Computed values

MgCdZn₅O₇ in No. 160, neutral point defect Cd_Zn (site 1 of 5), 42-atom cell, from the pure elements by LDA (remark: doubtful: it includes the strain energy of another functional's geometry) → ΔE_f 1.13 eV
PtNi4CuAl4 in Amm2 by PET-OMat-S (machine-learned potential) → isotropic shear modulus μ (Hill approximation) 66.12 GPa, Hill Young's modulus E_H 175.2 GPa, ν (Hill average) 0.325, v_L (polycrystal) 5.633 km s⁻¹, transverse sound velocity v_t of the polycrystalline aggregate 2.871 km s⁻¹, θ_D from elastic constants 413.2 K